Al segregated to the Σ3 (111)[1-10] symmetric tilt GB in body-centred cubic W, on W sites, solute coverage 2.87 atoms/nm² by DFT-r2SCAN → minimum Al-W distance 2.47 angstrom, Bader charge of the Al solute 1.57 e, solute-induced expansion normal to the boundary (relative to the clean boundary) -0.12 angstrom